DFT results

When Cr at the Fe position in L12-ordered Fe3Pt (1 in 24) is calculated with r2SCAN meta-GGA (remark: doubtful: the cells may differ in a second way, such as a distortion that only some of them made, so their differences needn't come from the stated change), the energy of substitution is 0.73 eV.

We ran DFT (PBEsol) on Te substituting for Se in Zn3S2Se (P-4m2) (1 in 8) and found that its energy of substitution is 0.85 eV.

We ran HSE06 hybrid DFT on Fe at the Zr position in 1T-ZrTe2 (P-3m1) (1 in 9) (remark: doubtful: it includes the strain energy of another functional's geometry) and found that its energy of substitution is 3.33 eV.

We ran r2SCAN meta-GGA on Zn at the Ga position in Ag2GaBO4 (I-4) (1 in 5) and found that its energy of substitution is 2.27 eV.

When Ta at the Hf position (13-fold site) in hafnium telluride (Hf3Te2) (I4/mmm) (1 in 15) is calculated with r2SCAN+rVV10, the energy of substitution is 0.94 eV.

When Co at the Mn position in MnFeRh4Al2 intermetallic (P4/mmm) (1 in 4) is calculated with BEEF-vdW (remark: doubtful: it includes the strain energy of another functional's geometry), the energy of substitution is 0.93 eV.

We ran SCAN+rVV10 on Si substituting for Al in Y2InAlN4 (Pm) (1 in 4) (remark: doubtful: it includes the strain energy of another functional's geometry) and found that its energy of substitution is 1.13 eV.

When Sb substituting for Sn in stannite Cu2MnSnSe4 (I-42m) (1 in 4) is calculated with AM05 (remark: doubtful: it includes the strain energy of another functional's geometry), the energy of substitution is 0.86 eV.

We ran mBEEF on Si at the Al position in Cu2Sb-type MnAlGe (1 in 8) (remark: doubtful: it includes the strain energy of another functional's geometry) and found that its energy of substitution is 1.00 eV.

We ran HSE06+D3(BJ) on S at the Se position (site 2 of 2) in niobium selenide (NbSe2) (P63/mmc) (1 in 32) (remark: doubtful: the cells may differ in a second way, such as a distortion that only some of them made, so their differences needn't come from the stated change) and found that its energy of substitution is -0.76 eV.

We ran DFT (PBEsol) on Zn at the Fe position in TaFePt2 intermetallic (P4/mmm) (1 in 8) and found that its energy of substitution is 0.41 eV.

We ran SG4 on Zn at the Au position in BaAuCu intermetallic (P-6m2) (1 in 8) (remark: doubtful: it includes the strain energy of another functional's geometry) and found that its energy of substitution is 0.87 eV.

When Se substituting for Sb in InGaPSb (P3m1) (1 in 9) is calculated with MACE-MPA-0 (machine-learned potential), the energy of substitution is -0.43 eV.

When Cl at the F position in YSeF (P4/nmm) (1 in 16) is calculated with r2SCAN+D3(BJ)-ATM, the energy of substitution is 3.26 eV.

We ran HSE06 hybrid DFT on N at the Se position (next to 1 Ag, 2 Sc and 1 Zr) in scandium silver zirconium selenide (ScAgZrSe4) (Imma) (1 in 32) and found that its energy of substitution is 1.96 eV.

We ran vdW-DF2 on Ga at the Zn position (4-fold site) in LaZn3In intermetallic (C2/m) (1 in 18) (remark: doubtful: it includes the strain energy of another functional's geometry) and found that its energy of substitution is -0.10 eV.

When Zn at the Ag position in silver aluminum selenide (AgAlSe2) (P-4m2) (1 in 8) is calculated with DFT-LDA (remark: doubtful: it includes the strain energy of another functional's geometry), the energy of substitution is 0.27 eV.

We ran DFT (PBEsol) on Si at the S position (site 1 of 3) in 6H-ZnS (P63mc) (1 in 24) and found that its energy of substitution is 4.34 eV.

We ran r2SCAN meta-GGA on Se at the Cl position (site 2 of 2) in strontium thallium tin chloride (SrTl2SnCl6) (R3) (1 in 18) and found that its energy of substitution is 2.37 eV.

We ran SevenNet-l3i5 (machine-learned potential) on Pb substituting for Bi (site 1 of 4) in BiBr (P-1) (1 in 16) (remark: doubtful: it includes the strain energy of another functional's geometry) and found that its energy of substitution is -0.42 eV.

When Ni substituting for Co in ZnCo2O4 (I41/amd) (1 in 8) is calculated with DFT (PBEsol), the energy of substitution is 0.87 eV.

When As at the Sn position in rock-salt SnSe (1 in 16) is calculated with r2SCAN meta-GGA (remark: doubtful: the cells may differ in a second way, such as a distortion that only some of them made, so their differences needn't come from the stated change), the energy of substitution is 1.43 eV.

When Bi at the Si position in Hg4SiSe6 (Cc) (1 in 4) is calculated with DFT-LDA (remark: doubtful: it includes the strain energy of another functional's geometry), the energy of substitution is 2.31 eV.

When Sn at the In position in DyCu4In intermetallic (F-43m) (1 in 4) is calculated with r2SCAN meta-GGA (remark: doubtful: the cells may be in different spin or electronic states, so their differences needn't come from the stated change), the energy of substitution is -1.41 eV.

When Ta substituting for Au in A15 V3Au (Pm-3n) (1 in 8) is calculated with PET-MAD-S 1.6 (machine-learned potential), the energy of substitution is 0.16 eV.

When Sn at the Al position in copper gallium aluminum selenide (Cu2GaAlSe4) (I-42m) (1 in 5) is calculated with r2SCAN meta-GGA, the energy of substitution is 2.23 eV.

When Sb at the As position in Sc5As4S (I4/m) (1 in 16) is calculated with mBEEF (remark: doubtful: it includes the strain energy of another functional's geometry), the energy of substitution is 1.34 eV.

When Bi substituting for Sn in MgTl2SnS4 (I-42m) (1 in 4) is calculated with HSE06 hybrid DFT, the energy of substitution is 1.85 eV.

When As substituting for Te (site 2 of 2) in Cd5SeTe4 (I-4m2) (1 in 12) is calculated with SOGGA (remark: doubtful: it includes the strain energy of another functional's geometry), the energy of substitution is 1.51 eV.

We ran SevenNet-l3i5 (machine-learned potential) on Be at the Pt position in cooperite (PtS) (1 in 16) and found that its energy of substitution is -0.17 eV.

We ran DFT (PBEsol) on Ge substituting for In in TaRu2In (P4/mmm) (1 in 8) (remark: doubtful) and found that its energy of substitution is 0.35 eV.

We ran DFT (PBEsol) on Ge at the Al position in In2Al intermetallic (C2/c) (1 in 8) (remark: doubtful) and found that its energy of substitution is 0.12 eV.